Computed values

[r2SCAN+rVV10] SrLaAg2Sb2 (space group P-3m1), on the lattice of SrLaPd2Sb2: near-Fermi-level density of states (DOS, window half-width ≈ 0.2 eV) = 0.338 states/eV per atom
[HISS] TaRuNiCu (space group Pmmm): near-Fermi-level density of states (DOS, window half-width ≈ 0.2 eV) = 0.131 states/eV per atom
[HSE06] WC-type RuB: near-Fermi-level density of states (DOS, window half-width ≈ 0.2 eV) = 0.200 states/eV per atom, average band velocity magnitude at E_F = 8.819 10⁵ m/s
[LDA] TiNbCAs (space group P6₃mc): near-Fermi-level density of states (DOS, window half-width ≈ 0.2 eV) = 0.250 states/eV per atom
[LDA] Ba₄SbAs (space group P4/mmm), on the lattice of Sr4SbAs: near-Fermi-level density of states (DOS, window half-width ≈ 0.2 eV) = 0.740 states/eV per atom
[HSE06] CaRhNiGa₂ (space group I4̄m2): near-Fermi-level density of states (DOS, window half-width ≈ 0.2 eV) = 0.332 states/eV per atom
[GAM] Zr2NiP (space group Amm2): near-Fermi-level density of states (DOS, window half-width ≈ 0.2 eV) = 0.654 states/eV per atom, average band velocity magnitude at E_F = 2.971 10⁵ m/s, Drude plasma energy ħω_p averaged over directions = 3.124 eV, orientationally averaged ρλ figure of merit = 16.42 10⁻¹⁶ Ω m²
[optB88-vdW] Ge₄Si₃C (space group Pm), -1.2% biaxial strain in the (100) plane: near-Fermi-level density of states (DOS, window half-width ≈ 0.2 eV) = 0.124 states/eV per atom
[AM05+U] LaMn₂Sb₂ (space group P3̄m1): near-Fermi-level density of states (DOS, window half-width ≈ 0.2 eV) = 0.615 states/eV per atom, maximum site-projected spin moment = 3.533 μ_B
[PBEsol+SOC] LaNi₂ (space group Fd3̄m), on the lattice of LaRh2: near-Fermi-level density of states (DOS, window half-width ≈ 0.2 eV) = 0.612 states/eV per atom, maximum site-projected spin moment = 0.000 μ_B
[BEEF-vdW] Zr₄Zn₃In (space group P4/mmm), on the lattice of Zr4Au3In: near-Fermi-level density of states (DOS, window half-width ≈ 0.2 eV) = 0.925 states/eV per atom
[HSE06] Ir₂CuZn (space group P4mm), +0.75% uniaxial strain along [100]: near-Fermi-level density of states (DOS, window half-width ≈ 0.2 eV) = 0.466 states/eV per atom, average band velocity magnitude at E_F = 4.969 10⁵ m/s, strain energy = 0.740 meV/atom, longitudinal stress in uniaxial tension (+) or compression (−) = 2.293 GPa
[r²SCAN] TiCu₃ (space group Pmmn), -0.5% uniaxial strain along [100]: near-Fermi-level density of states (DOS, window half-width ≈ 0.2 eV) = 0.615 states/eV per atom, strain energy = 0.231 meV/atom, longitudinal stress in uniaxial tension (+) or compression (−) = -1.250 GPa
[rVV10] MgInCu (space group P4/nmm) (remark: doubtful): near-Fermi-level density of states (DOS, window half-width ≈ 0.2 eV) = 0.343 states/eV per atom
[vdW-DF3-opt1] Sc₃NbN₄ (space group Cmmm): near-Fermi-level density of states (DOS, window half-width ≈ 0.2 eV) = 0.245 states/eV per atom
[HSE06] Zr₂GaN (space group P6₃/mmc), on the lattice of Ti2GaN: near-Fermi-level density of states (DOS, window half-width ≈ 0.2 eV) = 0.227 states/eV per atom